Computed values

formula  space group  system  method  calculated bandgap energy [eV]
YMn3Al3GaO12  R-3  ferromagnetic alignment  HISS  5.40
CO2  P2_1/c  -  HSE06 hybrid DFT  9.47
La4AsSe3  R-3m  -  OFR2  0.00
Zn3CuS4  P-43m  ε = +3% along [111], all other strain components zero  v2-sregTM  0.00